Q: What does PET-OMAD-S (machine-learned potential) give for Ti2WAl (No. 225)?
A: The volume is 15.5 Å³/atom.